Computed values

Compound; Space group; Functional; Result
Ca2GeO4; Fddd; r2SCAN+SOC; "magnitude of the valence-band spin splitting 0.00 meV; spin-splitting parameter α of the valence band 0.00 eV Å; spin splitting of the conduction band 0.00 meV; spin-splitting coefficient α for conduction electrons 0.00 eV Å"
Er4(Te4O10)(SO4)4; P-1; r²SCAN; formation energy per atom -2.12 eV per atom